First-principles data

When a surface Zr atom (bonded to 6 O, and to F of the adsorbate; 1.6 Å below the adsorbate-free surface's top heavy atom; one of 2 alike) beside intact adsorbed HfF4 on hydroxylated monoclinic ZrO2(-111) surface (4.5 bridging OH/nm²) (coverage 0.75 per nm²) is calculated with r2SCAN+rVV10 (remark: a bond of the surface opens), the shortest bond length Zr-O is 2.03 Å, the longest bond length Zr-O is 2.28 Å and the bond length Zr-F (to the adsorbate) is 2.27 Å.